Formula  Case  Theory  Remark  Zr 3d5/2 core-level shift with respect to the substrate line [eV]
bare monoclinic ZrO2(-111)  surface Zr atom (bonded to 6 O, and to O and C of the adsorbate; 0.9 Å below the adsorbate-free surface's top heavy atom) beside intact adsorbed CO2, coverage 0.75 per nm²  PBEsol ΔSCF on r2SCAN+rVV10 geometries  its lab check passed, but had no case like this; less sure for a transition metal in a compound  0.22